DFT results

Formula; Symmetry; System; Method; Remark; Result
pyrite-type PdN2; -; neutral interstitial N (N_i), supercell of 48 atoms, under palladium-rich conditions; MACE-MPA-0+D3(BJ) (machine-learned potential); -; formation enthalpy 1.7 eV
Ga3BP4; Amm2; neutral interstitial B (B_i), 32-atom cell, μ_i = μ_i(pure element); PBEsol+D3; doubtful: it includes the strain energy of another functional's geometry; formation enthalpy 1.4 eV
intermetallic Sc2Pd2Ag(100); P4/mbm; 11.0-Å-thick slab; r2SCAN+SOC; doubtful: it includes the strain energy of another functional's geometry; E_surf 1.5 J m⁻²
intermetallic CaPd3Au2; R-3m; -; PET-OMat-S (machine-learned potential); -; bulk modulus K 110 GPa